- SnCu2Te3 [Cm, No. 8], Mg-on-Sn substitution, substitution level 1/5: DFT (PBEsol) DOS near EF (about ±0.4 eV) 0.297 states/eV per atom
- Ir3Mo(10-10) slab [P63/mmc, No. 194], 9.5 Å thin film: DFT-LDA DOS near EF (about ±0.2 eV) 0.671 states/eV per atom
- AlPt2 [Pnma, No. 62], Sn-on-Al substitution, substitution level 1/8: r2SCAN+rVV10 (remark: doubtful: it includes the strain energy of another functional's geometry) ΔE_sub 1.71 eV
- SnZnLi2S4 [Pc, No. 7], Au-on-Zn substitution, 25% Au substitution: DFT-LDA total magnetic moment per cell 0.997 Bohr magnetons, highest spin magnetic moment among all atomic sites 0.255 Bohr magnetons
- HgBeS2 [R3m, No. 160], Ga-on-Hg substitution, substitution level 1/13: r2SCAN+SOC (remark: doubtful: it includes the strain energy of another functional's geometry) ΔE_sub -0.57 eV
- Sr2Rh4Sn3Sb [P-4m2], neutral Sb-on-Rh antisite (site 2 of 3), 30-atom cell: r2SCAN meta-GGA DOS near EF (about ±0.4 eV) 0.504 states/eV per atom
- Cd2OS(110) slab [I-42d, No. 122], 5.8 Å thin film: MS2 electron affinity (EA) 4.36 eV
- Au4Nb, (0001)-oriented film, slab thickness ca. 12 Å, Miller indices {111} referred to the underlying cubic lattice: DFT (PBEsol) DOS near EF (about ±0.2 eV) 0.496 states/eV per atom